Simulation summary

ZrFeGa$_{5}$ (space group #123) by revTPSS => N(E) within ~0.2 eV of E$_{F}$ 0.352 states/eV per atom
hcp lutetium, uniaxially strained by +0.75% along [11$\bar{2}$0] by DFT-HSE06 => N(E) within ~0.2 eV of E$_{F}$ 1.551 states/eV per atom, mean Fermi velocity ⟨v$_{F}$⟩ 3.167 10⁵ m/s, strain energy per atom 0.301 meV per atom, σ (uniaxial, tension positive) 0.449 GPa
TiHfCN (space group #160) by DFT-HSE06 => N(E) within ~0.2 eV of E$_{F}$ 0.239 states/eV per atom, mean Fermi velocity ⟨v$_{F}$⟩ 8.114 10⁵ m/s
Mg$_{4}$ZrAg$_{5}$ (space group #123), +1% isotropic strain within the (110) plane by DFT-r2SCAN => N(E) within ~0.2 eV of E$_{F}$ 0.461 states/eV per atom, strain energy per atom 1.607 meV per atom, average in-plane normal stress (+ tensile, − compressive) 1.389 GPa
Ti$_{4}$C$_{3}$O (space group #65) by MGGAC => N(E) within ~0.2 eV of E$_{F}$ 0.299 states/eV per atom
body-centered cubic niobium by PBEsol+SOC => N(E) within ~0.2 eV of E$_{F}$ 1.548 states/eV per atom, mean Fermi velocity ⟨v$_{F}$⟩ 5.520 10⁵ m/s
V$_{3}$Cr$_{3}$Ge$_{2}$ (space group #155), +0.8% isotropic strain within the (0001) plane by DFT-r2SCAN => N(E) within ~0.2 eV of E$_{F}$ 0.483 states/eV per atom, strain energy per atom 1.963 meV per atom, average in-plane normal stress (+ tensile, − compressive) 3.247 GPa
RhCo$_{6}$Pd (space group #187) by vdW-DF2 => N(E) within ~0.2 eV of E$_{F}$ 0.795 states/eV per atom, spin polarization around the Fermi energy -61.44 %, largest on-site spin moment 1.761 μ_B